| Crystal | Space group | Functional | Mean Bader charge (La) [e] | Mean Bader charge (Ni) [e] | Mean Bader charge (Ir) [e] | Mean Bader charge (Ga) [e] |
|---|---|---|---|---|---|---|
| GaIrNiLa2 | #129 | DFT (r2SCAN) | 1.41 | -0.55 | -1.73 | -0.54 |